First-principles data

Compound  Symmetry  System  Method  Result
SrFeVF₇  C2, No. 5  -  PBE+U  largest spin moment on one atom 3.780 μB
ZnMnAsO  P4/nmm  spins parallel  HSE06 hybrid DFT  largest spin moment on one atom 4.234 μB
CrCoF₆  R3̄, No. 148  -  r2SCAN+rVV10  largest spin moment on one atom 3.057 μB
CrSbO4  Cmmm  -  r2SCAN+SOC  largest spin moment on one atom 2.844 μB; largest orbital moment on one atom, in size 0.027 μB